Calculated properties

Th₂S₂SeH₂, As on the Se site (AsSe) in a sheet, 1 in every 4 substituted by optB86b-vdW => calculated widest band gap in the vicinity of the Fermi level 2.317 eV, calculated E_LUMO − E_HOMO 0.053 eV
TiWSi₄ (C2/m, #12), (100)-oriented surface, film 13.6 angstroms in thickness by optPBE-vdW => WF 4.7 eV
Ba₅O₄ (I4/m, #87), (101)-oriented surface, film 9.3 angstroms in thickness by r²SCAN => mean nearest-neighbor separation 2.525 Å, vertical distance between the film's topmost and bottommost nuclei 8.376 Å, shortest interatomic distance 2.494 Å
Ti₆C₃O₂ (C2/m, #12) by HSE06 => density of states within about 0.4 eV of the Fermi energy 0.276 states/eV per atom
Ga₈Al₃ (C2/m, #12), (100)-oriented surface, film 8.5 angstroms in thickness by TM (remark: doubtful: the cells may differ in a second way, such as a distortion that only some of them made, so their differences needn't come from the stated change) => WF 4.3 eV
Zr6PtPd (Pm-3), neutral Zr-on-Pd antisite, 32-atom cell by BEEF-vdW => density of states within about 0.4 eV of the Fermi energy 1.212 states/eV per atom
LiIn₂BiSeS (Imm2, #44) by r2SCAN+D3(BJ) => volume 28 A^3/atom
Ti₃VC₂P₂ (P3m1, #156), (112̄0)-oriented surface, film 4.7 angstroms in thickness by PBEsol => density of states within about 0.2 eV of the Fermi energy 0.561 states/eV per atom
SnAu (Pm3̄m, #221) by r²SCAN => ΔH_f 0.1 eV atom⁻¹; vs experiment: SnAu (Δ, P63/mmc): formation enthalpy = -30.45 kJ/mol (273 K)
Y₄InSe₃ (I4/mmm, #139) by LDA => volume 24 A^3/atom
MgZn₄Se₅ (I4̄, #82), (100)-oriented surface, film 4.5 angstroms in thickness by r²SCAN => electron affinity χ 3.7 eV
V2Te (P4/nmm) by mBEEF => density of states within about 0.4 eV of the Fermi energy 0.801 states/eV per atom
Pd₅In₂Ge (Pbam, #55), (100)-oriented surface, film 8.4 angstroms in thickness by r²SCAN => mean nearest-neighbor separation 2.562 Å, vertical distance between the film's topmost and bottommost nuclei 7.122 Å, shortest interatomic distance 2.419 Å
InSbTe₃ (Cm, #8) by HSE06+D3(BJ) => volume 30 A^3/atom
Ba₃LaSn₂O₉ (P3̄m1, #164), Al on the Sn site (AlSn), 1 in every 4 substituted by r²SCAN => substitution energy -1.1 eV
CsPdCl3 (Ibam), (110) surface, 8.3 Å film by r2SCAN+rVV10 => calculated band gap E_g 1.5 eV
BaY₄In₅ (P4/mmm, #123), (110)-oriented surface, film 8.0 angstroms in thickness by HSE06 => calculated band gap E_g 0.0 eV
Mg₂LaPd₂ (I4/mmm, #139) by PBEsol+SOC => density of states within about 0.4 eV of the Fermi energy 0.511 states/eV per atom
Rb₂ZrCl₄Br₂ (I4/m, #87) by HSE06 => ΔH_f -2.0 eV atom⁻¹
AcAt₃, thin film exposing the (0001) face, slab thickness of about 12 Å by HSE06 => electron affinity χ 2.9 eV
Y₃Sc₄N₇ (Immm, #71), neutral N vacancy defect (VN) (site 2 of 4), relative to the pure elements, supercell of 28 atoms by HSE06 (remark: doubtful: it includes the strain energy of another functional's geometry) => E_f 3.6 eV
AgCd₂AlSe₄ (I4̄2m, #121), neutral Se vacancy defect (VSe), 32-atom supercell by r²SCAN => mean outward NN displacement Δr around the defect -0.608 Å, largest displacement magnitude among host-lattice atoms 1.604 Å
Co₇Cu₃ (Amm2, #38) by r²SCAN => density of states within about 0.4 eV of the Fermi energy 0.754 states/eV per atom, electron spin polarization in an energy window around E_F -63.79 %, highest spin magnetic moment among all atomic sites 1.882 Bohr magnetons
Pd2AuBi4 (R-3m), (10-11) surface, 3.9 Å film by HSE06 => WF 4.3 eV